DFT results

Crystal, System, Method, Remark, "Trap energy ET − EV for the 0/-1 transition, with EV of 4H-SiC [eV]"
Si vacancy with 2 N in place of 2 C beside it near the interface of nitrided SiO2 on the polar faces of 4H-SiC, "interface 1 of nitrided SiO2 on Si-face 4H-SiC (0001), 3.2 Å into the 4H-SiC", TASK, one site in one model; a broken-symmetry spin state; the same calculation in HSE06 missed its lab check, 1.10